{"formula": "Br2ClK", "sg": "P2/m", "xc": "r²SCAN+rVV10", "crystallographic density Dx [g/cm3]": 2.80, "cohesive energy [eV per atom]": 2.42}
{"formula": "AuBe2Cu", "sg": "P4/mmm", "xc": "DFT (r2SCAN)", "crystallographic density Dx [g/cm3]": 10.33, "decomposition energy ΔEd (compound minus competing phases) [meV/atom]": 55, "cohesive energy [eV per atom]": 3.82, "density of states at the Fermi level [per eV per atom]": 0.22}